compound	system	functional	remark	result
Ta on Hf's site near the interface of amorphous HfO2 on amorphous SiO2	0.1 Å into the amorphous HfO2 from interface 2, at a site bonded to 7 O	r²SCAN	one site in one model; one charge is only metastable; the glass itself may hold the carrier; includes a wider rearrangement of the stack; not converged with the cell's size; the same calculation in HSE06 missed its lab check	Fermi level above the amorphous HfO₂ VBM at which charge states -3 and -4 have equal formation energy 4.62 eV
O vacancy in the vicinity of the a-Al₂O₃/a-HfO₂ interface	layer: amorphous Al₂O₃, distance from interface 1: 0.9 Å, bonded atoms: 2 Al + 1 Hf	TASK	one site in one model; a metastable level in HSE06; a lower structure may be missing; the same calculation in HSE06 missed its lab check	Fermi level above the amorphous HfO₂ VBM at which charge states +2 and +1 have equal formation energy 3.58 eV